Calculations on Au3PdLa3 (No. 44) with r2SCAN meta-GGA yield a volume per atom of 26.2 Å3/atom.